compound & case & method & remark & shortest Nb–Rh interatomic distance involving the solute [Å] & atomic volume of the Nb solute (Voronoi) [Å³] \\
\hline
Nb at the Rh/α-Al2O3 coincidence phase boundary, (111) plane of Rh against the Al-terminated (0001) plane of α-Al2O3 & ground-state solute site, one solute per 0.75 nm² of interface, lattice-matched at 3:1 surface cells with a 30° twist, Al2O3 strained by -2.2% and -2.2% & r²SCAN & an idealized interface, with no sites tried inside the Al2O3; a lower structure may exist; the host has moments that may be an artifact & 2.64 & 13.6 \\